DFT results

a free-standing (101) film of 8 cation layers cut from polar orthorhombic (Pca21) HfO2, polar axis c, with 1 HCl taken up on each face per 36 Å² cell; r2SCAN+rVV10 (remark: not checked against measurements); energy of the uncleaved crystal above the bulk monoclinic phase (space group P21/c) 44.8 meV per cation
t-ZrO2 (101) slab in vacuum (P42/nmc, 2 cation layers), indices referred to a 3.6 × 3.6 × 5.2 Å cell, in-plane lattice parameters optimized, as-cut areas used, clean surfaces; r2SCAN on r2SCAN+rVV10 geometries (remark: not checked against measurements); energy of the uncleaved crystal above the bulk monoclinic phase (space group P21/c) 79.8 meV per cation